Computed values

MgAl2O4 spinel, beryllium at the aluminum position (Be_Al)
functional: r2SCAN with HSE06 band edges
FWHM at 300 K of the luminescence from electron capture by a centre of charge 0: 0.80 eV

Li6NBr3 [Ibca], vacant lithium site (Va_Li), site 16f at 0.11 0.11 0.46
functional: r2SCAN with HSE06 band edges
FWHM at 300 K of the luminescence from electron capture by a centre of charge 0: 0.53 eV